{"compound": "polar orthorhombic (space group No. 29) ZrO2 co-substituted with Y (12.5% of cation sites) and Ce (6.25% of cation sites) plus compensating O-site vacancies (3.12% of O sites)", "system": "fully relaxed Zr26Y4Ce2O62 supercell, one special quasi-random structure", "method": "r²SCAN+rVV10", "remark": "the polar phase is strongly distorted", "mean atomic charge of Y from Bader analysis [e]": 2.25, "mean atomic charge of Zr from Bader analysis [e]": 2.68, "mean atomic charge of Ce from Bader analysis [e]": 2.40, "mean atomic charge of O from Bader analysis [e]": -1.35}
{"compound": "antipolar orthorhombic (Pbca) Hf0.5Zr0.5O2 doped with 6.25 cat.% Y, charge-compensated by oxygen vacancies on 1.56% of the O sites", "system": "film constrained in plane to the (001) net of the polar phase, biaxially strained by -2%, own lowest-energy orientation, alloy modeled by one Hf15Zr15Y2O63 SQS", "method": "r²SCAN+rVV10", "mean atomic charge of Y from Bader analysis [e]": 2.23, "mean atomic charge of Hf from Bader analysis [e]": 2.73, "mean atomic charge of Zr from Bader analysis [e]": 2.68, "mean atomic charge of O from Bader analysis [e]": -1.36}
{"compound": "ZrO2:(Y,Ta) in the polar Pca2₁ phase, on 6.25% and 6.25% of cation sites respectively", "system": "fully relaxed Zr28Y2Ta2O64 supercell, one special quasi-random structure", "method": "r²SCAN+rVV10", "mean atomic charge of Y from Bader analysis [e]": 2.25, "mean atomic charge of Zr from Bader analysis [e]": 2.69, "mean atomic charge of Ta from Bader analysis [e]": 3.04, "mean atomic charge of O from Bader analysis [e]": -1.34}
{"compound": "tetragonal HfO2 in P42/nmc with Y at 6.25% and Sc at 6.25% of the cation sites and O vacancies at 3.12% of the O sites for charge neutrality", "system": "fully relaxed Hf28Y2Sc2O62 supercell, one special quasi-random structure", "method": "r²SCAN+rVV10", "remark": "the tetragonal cell is distorted, and is tetragonal only on average", "mean atomic charge of Y from Bader analysis [e]": 2.26, "mean atomic charge of Hf from Bader analysis [e]": 2.73, "mean atomic charge of Sc from Bader analysis [e]": 2.13, "mean atomic charge of O from Bader analysis [e]": -1.37}
{"compound": "layered Y-doped Pca2₁ HfO2, Y on 6.25% of cation sites filling adjacent cation planes ⊥ b in turn, with compensating vacancies on 1.56% of O sites", "system": "variable-cell relaxation to zero stress, Hf30Y2O63 supercell", "method": "r²SCAN+rVV10", "mean atomic charge of Y from Bader analysis [e]": 2.24, "mean atomic charge of Hf from Bader analysis [e]": 2.73, "mean atomic charge of O from Bader analysis [e]": -1.37}
{"compound": "polar orthorhombic (space group No. 29) Hf0.5Zr0.5O2 co-substituted with Y (12.5% of cation sites) and Ti (6.25% of cation sites) plus compensating O-site vacancies (3.12% of O sites)", "system": "fully relaxed Hf13Zr13Y4Ti2O62 supercell, one special quasi-random structure", "method": "r²SCAN+rVV10", "mean atomic charge of Y from Bader analysis [e]": 2.25, "mean atomic charge of Hf from Bader analysis [e]": 2.72, "mean atomic charge of Zr from Bader analysis [e]": 2.68, "mean atomic charge of Ti from Bader analysis [e]": 2.33, "mean atomic charge of O from Bader analysis [e]": -1.35}
{"compound": "tetragonal (P42/nmc) ZrO2 with Y on 6.25% of the cation sites and Nb on 6.25% of the cation sites", "system": "clamped to the polar phase's (001) plane at -2% biaxial strain, in its own lowest orientation, one quasi-random Zr28Y2Nb2O64 cell", "method": "r²SCAN+rVV10", "mean atomic charge of Y from Bader analysis [e]": 2.26, "mean atomic charge of Zr from Bader analysis [e]": 2.70, "mean atomic charge of Nb from Bader analysis [e]": 2.84, "mean atomic charge of O from Bader analysis [e]": -1.34}
{"compound": "monoclinic (P21/c) ZrO2 with Y on 3.12% of the cation sites and Nb on 3.12% of the cation sites", "system": "stress-free, one quasi-random Zr30YNbO64 cell", "method": "r²SCAN+rVV10", "mean atomic charge of Y from Bader analysis [e]": 2.24, "mean atomic charge of Zr from Bader analysis [e]": 2.68, "mean atomic charge of Nb from Bader analysis [e]": 2.88, "mean atomic charge of O from Bader analysis [e]": -1.34}
{"compound": "antipolar orthorhombic (Pbca) ZrO2 doped with 6.25 cat.% Y, charge-compensated by oxygen vacancies on 1.56% of the O sites", "system": "film constrained in plane to the (001) net of the polar phase, biaxially strained by +1%, own lowest-energy orientation, alloy modeled by one Zr30Y2O63 SQS", "method": "r²SCAN+rVV10", "mean atomic charge of Y from Bader analysis [e]": 2.24, "mean atomic charge of Zr from Bader analysis [e]": 2.69, "mean atomic charge of O from Bader analysis [e]": -1.35}
{"compound": "Y/P co-doped tetragonal Hf0.5Zr0.5O2 (P42/nmc) with 9.38% Y and 9.38% P on the cation sites", "system": "fully relaxed Hf13Zr13Y3P3O64 supercell, one special quasi-random structure", "method": "r²SCAN+rVV10", "remark": "the tetragonal cell is distorted, and is tetragonal only on average", "mean atomic charge of Y from Bader analysis [e]": 2.27, "mean atomic charge of Hf from Bader analysis [e]": 2.73, "mean atomic charge of Zr from Bader analysis [e]": 2.69, "mean atomic charge of P from Bader analysis [e]": 3.87, "mean atomic charge of O from Bader analysis [e]": -1.39}
{"compound": "non-polar orthorhombic (Pbcn) HfO2 with Y on 6.25% of the cation sites, Ce on 3.12% of the cation sites and compensating vacancies on 1.56% of the O sites", "system": "stress-free, one quasi-random Hf29Y2CeO63 cell", "method": "r²SCAN+rVV10", "mean atomic charge of Y from Bader analysis [e]": 2.27, "mean atomic charge of Hf from Bader analysis [e]": 2.73, "mean atomic charge of Ce from Bader analysis [e]": 2.44, "mean atomic charge of O from Bader analysis [e]": -1.37}